Formula  Symmetry  Theory  Calculated band gap [eV]
Ba2CoInO5  P21, #4  HSE06 hybrid DFT  3.3